r2SCAN molecular dynamics predicts that one impact of a neutral 25 eV Ar atom on Cl-exchanged α-quartz SiO2(0001) (9.7 geminal silanols per nm², 6.3 OH→Cl exchanges per nm²) (normal impact, in-plane distance from the aim point 1.52 Å for Cl (height 0.7 Å) and 1.33 Å for O (depth 2.2 Å), sample at 0 K, depths referenced to the topmost host atom, negative outward) (remark: one trajectory, not a mean) has a projectile nearest-neighbour distance after 39.4 fs of 2.15 Å, a projectile nearest-neighbour distance after 46.9 fs of 2.27 Å, a projectile nearest-neighbour distance after 57.4 fs of 1.80 Å, a projectile nearest-neighbour distance after 99.4 fs of 2.63 Å, a projectile nearest-neighbour distance after 259.9 fs of 2.47 Å and a projectile nearest-neighbour distance after 393.4 fs of 2.92 Å.
r2SCAN molecular dynamics predicts that one impact of a neutral 50 eV Ar atom on uncovered W(110) substrate (target at 0 K, bombarded at 55° to the normal, line of incidence 1.28 and 1.59 Å from two W atoms in the top surface plane, depth zero at the highest host atom, negative on the vacuum side) (remark: one trajectory, not a mean) has a projectile nearest-neighbour distance after 102.4 fs of 4.55 Å.
r2SCAN molecular dynamics gives one impact of a neutral 15 eV Ar atom on unsupported ML h-BN (incident along the normal, aimed at a point 0.1 Å from the middle of the widest gap between the top atoms, on a line that passes 1.35 Å from N at the top and 1.38 Å from B at the top, slab at 0 K, depths below the host's highest atom, negative above it) (remark: one trajectory, not a mean) a projectile nearest-neighbour distance after 1.3 fs of 3.51 Å, a projectile nearest-neighbour distance after 8.9 fs of 2.92 Å, a projectile nearest-neighbour distance after 16.6 fs of 2.40 Å, a projectile nearest-neighbour distance after 26.7 fs of 2.02 Å, a projectile nearest-neighbour distance after 62.9 fs of 3.18 Å and a projectile nearest-neighbour distance after 87.6 fs of 3.77 Å.
r2SCAN molecular dynamics predicts that one impact of a neutral 50 eV Kr atom on adsorbate-free buckled-dimer Si(100)-p(2×2) surface (arriving at 90° to the surface plane, directed at a point 0.1 Å from the highest silicon atom, line of approach 0.10 Å from top Si and 1.82 Å from Si 1.4 Å down from the top, target at 0 K, depths beneath the host's outermost atom, negative toward the vacuum) (remark: one trajectory, not a mean) has a projectile nearest-neighbour distance after 36.1 fs of 2.14 Å, a projectile nearest-neighbour distance after 49.1 fs of 2.65 Å, a projectile nearest-neighbour distance after 118.4 fs of 2.35 Å, a projectile nearest-neighbour distance after 241.8 fs of 2.88 Å, a projectile nearest-neighbour distance after 367.8 fs of 2.69 Å and a projectile nearest-neighbour distance after 535.8 fs of 2.87 Å.
r2SCAN molecular dynamics predicts that one impact of a neutral 25 eV Ar atom on bare amorphous Al2O3 (incident along the normal, on a line that passes 0.79 Å from O 0.6 Å below the top and 0.88 Å from Al 1.2 Å below the top, slab at 0 K, depths below the host's highest atom, negative above it) (remark: one trajectory, not a mean; a learned potential made the glass) has a projectile nearest-neighbour distance after 56.5 fs of 2.75 Å, a projectile nearest-neighbour distance after 78 fs of 2.82 Å, a projectile nearest-neighbour distance after 99.2 fs of 3.14 Å, a projectile nearest-neighbour distance after 122.4 fs of 3.23 Å, a projectile nearest-neighbour distance after 143.9 fs of 3.32 Å and a projectile nearest-neighbour distance after 167 fs of 3.70 Å.
r2SCAN molecular dynamics gives one impact of a neutral 25 eV Ar atom on β-Si3N4(0001) with 6.0 NH2 and 6.0 NH per nm², after 4.0 exchanges per nm² of NH2 for F (incident along the normal, on a line that passes 1.43 Å from F 0.2 Å below the top and 1.64 Å from H 0.8 Å below the top, slab at 0 K, depths below the host's highest atom, negative above it) (remark: one trajectory, not a mean) a projectile nearest-neighbour distance after 41.9 fs of 2.02 Å, a projectile nearest-neighbour distance after 64.4 fs of 2.45 Å, a projectile nearest-neighbour distance after 120.1 fs of 2.47 Å, a projectile nearest-neighbour distance after 165.5 fs of 2.15 Å, a projectile nearest-neighbour distance after 202.3 fs of 2.93 Å and a projectile nearest-neighbour distance after 237 fs of 3.42 Å.
r2SCAN molecular dynamics predicts that one impact of a neutral 25 eV H atom on WSe2 monolayer (along the surface normal, projectile path 0.51 Å from Se at the top and 1.48 Å from W 1.7 Å down from the top, 0 K slab, depths from the highest atom of the host, negative above it) (remark: the pseudopotentials make the closest collision's repulsion too low; one trajectory, not a mean) has a projectile nearest-neighbour distance after 15.5 fs of 3.40 Å.
r2SCAN molecular dynamics predicts that one impact of a neutral 25 eV Ar atom on initially bare TiN(100), after adding 8.4 Cl per nm² (normal impact, in-plane distance from the aim point 1.36 Å for Cl (height 2.2 Å) and 1.01 Å for N (depth 0.3 Å), sample at 0 K, depths referenced to the topmost host atom, negative outward) (remark: one trajectory, not a mean) has a projectile nearest-neighbour distance after 41 fs of 2.26 Å, a projectile nearest-neighbour distance after 50.6 fs of 1.95 Å, a projectile nearest-neighbour distance after 56.1 fs of 1.79 Å, a projectile nearest-neighbour distance after 67.5 fs of 2.14 Å, a projectile nearest-neighbour distance after 114.2 fs of 2.76 Å and a projectile nearest-neighbour distance after 153.5 fs of 3.38 Å.